Computed values

Formula & System & Functional & Remark & Average low-frequency dielectric constant at constant strain & Lowest eigenvalue of the clamped static dielectric tensor & Second-largest principal static permittivity at constant strain & ε$_{max}$^S (static, largest principal value) \\
\hline
monoclinic Hf$_{0.5}$Zr$_{0.5}$O$_2$ (P21/c) alloyed with Ge and Ce at 6.25% and 6.25% of the metal sites, respectively & zero external stress, random alloy modelled by one Hf$_{14}$Zr$_{14}$Ge$_2$Ce$_2$O$_{64}$ SQS & DFT-r2SCAN & - & 20.1 & 17.2 & 20.3 & 23.0 \\
Al/V co-doped tetragonal ZrO$_2$ (P42/nmc) with 3.12% Al and 3.12% V on the cation sites & zero external stress, random alloy modelled by one Zr$_{30}$AlVO$_{64}$ SQS & DFT-PBEsol & the same calculation in r2SCAN+rVV10 missed its lab check & 47.7 & 21.5 & 58.8 & 62.8 \\